{"compound": "a-SiO2 terminated by OH at an areal density of 4.1 nm⁻²", "system": "band of the Si-O stretch of OH bonded to Si (mixed with the motion of the slab's own bonds; the lower in wavenumber of 2 such; 4 modes per cell) at the reacting site before the step O-H* + Hf(NEtMe)4 → O-Hf(NEtMe)3* + HNEtMe, A_cell = 1.5 nm²", "method": "rev-vdW-DF2", "remark": "one small patch, and a learned potential made the glass", "average bond length for the stretching mode [Å]": 1.635}
{"compound": "adsorbate-free (-111) face of monoclinic-phase HfO2", "system": "band of the Hf-F stretch of F bonded to Hf and Mo (mixed with the Mo-F stretch of F bonded to Hf and Mo; the 2nd highest in wavenumber of 3 such; one mode per cell) at the reacting site after the step MoF6 → MoF5* + F*, A_cell = 1.3 nm²", "method": "DFT-PBEsol", "remark": "other bonds also changed, which the equation doesn't show; the product may have lower forms", "average bond length for the stretching mode [Å]": 2.107}
{"compound": "β-Si3N4(0001) with NH2 and NH coverages of 6.0 and 6.0 nm⁻²", "system": "band of the C-C stretch of CH bonded to two C (mixed with the bend of CH bonded to two C; the 2nd highest in wavenumber of 3 such; one mode per cell) at the reacting site after the step N-H* + SiPh(OMe)3 → N-SiPh(OMe)2* + MeOH, A_cell = 1.5 nm²", "method": "DFT-PBEsol", "remark": "the product may have lower forms", "average bond length for the stretching mode [Å]": 1.402}
{"compound": "clean (0001) surface of ruthenium", "system": "band of the antisymmetric N-C stretch of CH3 bonded to N (mixed with the rock of CH3 bonded to N; the lower in wavenumber of 2 such; 2 modes per cell) at the reacting site after the step Ta(NMe2)5 → Ta(NMe2)4* + NMe2*, A_cell = 1.0 nm²", "method": "rev-vdW-DF2", "remark": "the product may have lower forms", "average bond length for the stretching mode [Å]": 1.472}